According to transition-state theory on r2SCAN+rVV10, the reaction Mo(CO)6 → Mo(CO)5* + CO* at a full inhibitor layer of butanal (bound by butanal → C4H7O* + ½ H2; 4.0 per nm²), less one molecule per cell, on bare W(110) (1.48 nm² cell, gas at 10 Pa) (remark: not checked against measurements; an upper limit; with estimated vibrations) has a base-10 logarithm of the reactive sticking coefficient, 250 °C of 0.0. At the transition-state theory on optB88-vdW//r2SCAN+rVV10 level, the reaction OH* + AcOH → OAc* + H2O (AcOH = acetic acid) on wurtzite-structure (B4) CoO(0001) with 5.7 bridging OH per nm², standing in for the native oxide of cobalt (1.40 nm² surface unit cell, gas-phase pressure of 10 Pa) (remark: r2SCAN+rVV10 missed its lab check on sticking probabilities; an upper limit; no saddle was found; this method nearly closes the oxide's gap; with estimated vibrations) shows a base-10 logarithm of the reactive sticking coefficient, 250 °C of 0.0. At the transition-state theory with Eckart tunneling on ωB97M-V//ωB97X-D3(BJ) level, the gas-phase reaction HfCl4 + Si(OH)2(OSiH3)2 → Hf(OSi(OH)(OSiH3)2)Cl3 + HCl (second reactant: a molecular model of a geminal silanol; surface modeled: silica) (remark: not checked against measurements; another of the model's groups binds in the highest saddle, which may lie too low; overstated, as the saddle lies below the reactants) shows a log10 per-collision reaction probability (HPL, 100 °C) of -3.4, a log10 per-collision reaction probability (HPL, 200 °C) of -4.2, a log10 per-collision reaction probability (HPL, 300 °C) of -4.7 and a log10 per-collision reaction probability (HPL, 400 °C) of -5.0. At the transition-state theory with Eckart tunneling on ωB97M-V//ωB97X-D3(BJ) level, the bimolecular gas-phase exchange WF₆ + Al(CH₃)₃ → W(CH₃)F₅ + Al(CH₃)₂F (remark: not checked against measurements) shows a log10 per-collision reaction probability (HPL, 100 °C) of -8.8, a log10 per-collision reaction probability (HPL, 200 °C) of -8.1, a log10 per-collision reaction probability (HPL, 300 °C) of -7.6 and a log10 per-collision reaction probability (HPL, 400 °C) of -7.2. At the transition-state theory on r2SCAN+rVV10 level, the reaction O-H* + Mo(NtBu)2(NMe2)2 → O-Mo(NtBu)2(NMe2)* + HNMe2 (Mo(NtBu)2(NMe2)2 = bis(tert-butylimido)bis(dimethylamido)molybdenum) on hydroxylated m-ZrO₂(1̄11) with 4.5 bridging OH/nm² (1.33 nm² surface unit cell, gas-phase pressure of 10 Pa) (remark: this method missed its lab check on sticking probabilities; a lower path may exist) shows a base-10 logarithm of the reactive sticking coefficient, 250 °C of 0.0. According to transition-state theory on rev-vdW-DF2//r2SCAN+rVV10, the reaction [C4H10O3P]* + Ru(PhEt)(Et-chd) → [C4H10O3P]Ru(PhEt)* + Et-chd (Ru(PhEt)(Et-chd) = (1-ethyl-1,4-cyclohexadiene)(ethylbenzene)ruthenium) at a full inhibitor layer of butylphosphonic acid (bound by BuPO3H2 → PC4H10O3* + ½ H2; 5.6 per nm²) on bare TiN(100) (1.78 nm² cell, gas at 10 Pa) (remark: not checked against measurements; from a constrained structure, not a true saddle; with estimated vibrations) has a base-10 logarithm of the reactive sticking coefficient, 250 °C of -89.9. According to transition-state theory on rev-vdW-DF2//r2SCAN+rVV10, the reaction [CH3S]* + MoCl5 → Cl* + [CH3S]MoCl4 at a full inhibitor layer of methanethiol (bound by MeSH → CH3S* + ½ H2; 7.8 per nm²) on bare Mo(110) (1.54 nm² cell, gas at 10 Pa) (remark: not checked against measurements; each molecule is taken to wait as the bound ion; from a constrained structure, not a true saddle; with estimated vibrations) has a base-10 logarithm of the reactive sticking coefficient, 400 °C of -5.3. At the transition-state theory with Eckart tunneling on ωB97M-V//ωB97X-D3(BJ) level, the gas-phase ligand exchange Pt(acac)2 + Si2H6 → PtH(acac) + CH3C(O)CHC(CH3)OSiH2SiH3 (acac: acetylacetonate) (remark: not checked against measurements) shows a log10 per-collision reaction probability (HPL, 100 °C) of -17.8, a log10 per-collision reaction probability (HPL, 200 °C) of -15.0, a log10 per-collision reaction probability (HPL, 300 °C) of -13.2 and a log10 per-collision reaction probability (HPL, 400 °C) of -11.9. At the transition-state theory on HSE06-D3(BJ)//r2SCAN+rVV10 level, the reaction O-H* + Hf(OiPr)4 → O-Hf(OiPr)3* + iPrOH (Hf(OiPr)4 = tetraisopropoxohafnium) on Mo native oxide, modeled as a-MoO₃ with 4.1 OH/nm² (1.46 nm² surface unit cell, gas-phase pressure of 10 Pa) (remark: r2SCAN+rVV10 missed its lab check on sticking probabilities; an upper limit; no saddle was found; one patch of a glass that a learned potential made; with estimated vibrations) shows a base-10 logarithm of the reactive sticking coefficient, 250 °C of 0.0. At the transition-state theory with Eckart tunneling on ωB97M-V//ωB97X-D3(BJ) level, the gas-phase reaction HfI4 + Si(CH3)(OSiH3)3 → Hf(CH3)I3 + SiI(OSiH3)3 (second reactant: a molecular model of a methyl; surface modeled: a low-k organosilicate) (remark: not checked against measurements; another of the model's groups binds in the highest saddle, which may lie too low) shows a log10 per-collision reaction probability (HPL, 100 °C) of -25.6, a log10 per-collision reaction probability (HPL, 200 °C) of -21.7, a log10 per-collision reaction probability (HPL, 300 °C) of -19.1 and a log10 per-collision reaction probability (HPL, 400 °C) of -17.3. At the transition-state theory on r2SCAN+rVV10 level, the reaction [C4H9O3P]H* + MoCl5 → [C4H9O3P]MoCl4* + HCl at a full inhibitor layer of butylphosphonic acid (bound by BuPO3H2 + OH* → PC4H10O3* + H2O; 5.6 per nm²) on Cu₂O(100) with 5.6 bridging OH/nm² (model of native copper oxide) (1.43 nm² surface unit cell, gas-phase pressure of 10 Pa) (remark: not checked against measurements; from a constrained structure, not a true saddle; with estimated vibrations) shows a base-10 logarithm of the reactive sticking coefficient, 400 °C of -32.5. At the transition-state theory on rev-vdW-DF2//r2SCAN+rVV10 level, the reaction O-H* + Mo(NtBu)2(NMe2)2 → O-Mo(NtBu)2(NMe2)* + HNMe2 (Mo(NtBu)2(NMe2)2 = bis(tert-butylimido)bis(dimethylamido)molybdenum) on amorphous Ta₂O₅ with 4.7 OH/nm² (1.27 nm² surface unit cell, gas-phase pressure of 10 Pa) (remark: this method missed its lab check on sticking probabilities; a lower, reacted state exists; an upper limit; no saddle was found; one patch of a glass that a learned potential made; the slab has a lower form) shows a base-10 logarithm of the reactive sticking coefficient, 250 °C of 0.0.